r2SCAN+rVV10 gives Pnma PdGe(111) grown on I4/m Nb5Se4(110) an interface separation energy of 1.50 J m⁻², a minimum distance across the interface d_min of 2.49 Å and a contact potential difference Φ(film) − Φ(substrate) of 0.82 eV.
r2SCAN+rVV10 gives P63/mmc Tb(10-10) grown on F-43m CdS(110) (remark: this method failed a lab check: work of separation) an interface separation energy of 2.27 J m⁻².
r2SCAN+rVV10 predicts that F-43m InAs(110) grown on P42/mnm TiO2(110) has an interface separation energy of 0.24 J m⁻², a minimum distance across the interface d_min of 1.80 Å and an interface dipole Δ of -1.05 eV.
r2SCAN+rVV10 predicts that a Pt(111)/BaF2(110) stack (remark: this method failed a lab check: a work of adhesion's change between two substrates) has a work of interfacial separation per unit area of 0.48 J m⁻², a work of adhesion Wad (at most 2γ_metal) of 0.48 J m⁻² and an equilibrium contact angle of 140 degrees.
r2SCAN+rVV10 predicts that Ni(111) on LaGaO3(120) (orthorhombic perovskite structure) (remark: the interface didn't stay intact; this method failed a lab check: a work of adhesion's change between two substrates) has a work of interfacial separation per unit area of 1.48 J m⁻², a work of adhesion Wad (at most 2γ_metal) of 1.48 J m⁻² and an equilibrium contact angle of 114 degrees.
r2SCAN+rVV10 predicts that R-3m NaYS2(10-14) grown on P-3m1 Ba3MgNb2O9(01-11) has an interface separation energy of 1.57 J m⁻², a minimum distance across the interface d_min of 2.41 Å and an interface dipole Δ of 0.48 eV.
r2SCAN+rVV10 gives P63/mcm Hf5Ge3(10-10) grown on Fm-3m HoAs(100) an interface separation energy of 2.26 J m⁻², a minimum distance across the interface d_min of 2.72 Å and a contact potential difference Φ(film) − Φ(substrate) of -0.28 eV.
r2SCAN+rVV10 predicts that P-3m1 MgCl2(0001) grown on F-43m BN(110) has an interface separation energy of 0.23 J m⁻², a minimum distance across the interface d_min of 3.31 Å and an interface dipole Δ of -0.01 eV.